{"compound": "Tl2BiSbS4", "space_group": "C2/m", "method": "PBEsol", "bulk modulus B0 [GPa]": 48}
{"compound": "α-quartz SiO2", "space_group": "P3221", "observed": "bulk modulus 37.7 GPa (alpha-quartz, single crystal, 298 K, adiabatic, ultrasonic interferometry)", "method": "PBE", "bulk modulus B0 [GPa]": 31}
{"compound": "delta-HfN", "observed": "bulk modulus 306 GPa (rock salt, from single-crystal elastic constants)", "method": "PW91", "bulk modulus B0 [GPa]": 271}
{"compound": "CdHgSe2", "space_group": "P-4m2", "method": "PET-MAD-S 1.6 (machine-learned potential)", "bulk modulus B0 [GPa]": 47}